Crystal	Case	Theory	Hirshfeld charge of the Ga atom (in the top atomic layer) [e]	Hirshfeld charge of the Ga atom (in the third atomic layer (between the dimer rows)) [e]	Hirshfeld charge of the Ga atom (in the third atomic layer (under a dimer row)) [e]	Hirshfeld charge of the Ga atom (in the fourth atomic layer (under a dimer row)) [e]	Hirshfeld charge of the Ga atom (in the sixth atomic layer) [e]	Hirshfeld charge of the Ga atom (in the top atomic layer, without that site's H) [e]
hydrogen-terminated Si(001)-2×1 surface	neutral Ga atom on Si's site, simulation cell of area 2.36 nm²	r²SCAN+rVV10	0.07	0.01	-0.01	-0.01	-0.01	0.13